DFT results

Compound, Symmetry, Case, Functional, Electron work function [eV]
orthorhombic intermetallic Fe6CoPd5, "Immm, orthorhombic", "(001)-oriented surface, film 5.6 angstroms in thickness", r²SCAN, 4.53